First-principles data

Compound & System & Theory & Remark & Result \\
\hline
the reaction cyclo[CCHCHCHCH]* + O* → cyclo[CCCHCHCH]* + OH* on Ru(10-11) & - & rev-vdW-DF2 & - & C-H distance in the transition state (breaking bond) 1.38 Å; H-O distance in the transition state (forming bond) 1.35 Å; magnitude of the transition state's imaginary frequency (rigid slab) 1571 cm-1; net Bader charge on the adsorbate in the transition state -1.41 e; zero-point correction to the forward barrier -0.13 eV \\
reaction Ni(tmeda)Cl2* → Ni(CH3N(CH3)CH2CHN(CH3)CH3)Cl2* + H* on Si-terminated NiSi2(111) & tmeda: tetramethylethylenediamine & rev-vdW-DF2 & a much lower path may exist; it probably has a faster way to split & C-H distance in the transition state (breaking bond) 1.78 Å; magnitude of the transition state's imaginary frequency (rigid slab) 465 cm-1; net Bader charge on the adsorbate in the transition state -0.16 e; zero-point correction to the forward barrier -0.17 eV \\
the reaction CH3CHCH* → CH2CHCH* + H* on Al-terminated RuAl(100) & - & rev-vdW-DF2 & - & C-H distance in the transition state (breaking bond) 1.47 Å; magnitude of the transition state's imaginary frequency (rigid slab) 1344 cm-1; net Bader charge on the adsorbate in the transition state -1.48 e; zero-point correction to the forward barrier -0.15 eV \\
CHCHC* → CCHC* + H* on Si-terminated TiSi(210) (b < c < a) & - & rev-vdW-DF2 & - & C-H distance in the transition state (breaking bond) 1.63 Å; magnitude of the transition state's imaginary frequency (rigid slab) 1022 cm-1; net Bader charge on the adsorbate in the transition state -2.38 e; zero-point correction to the forward barrier -0.16 eV \\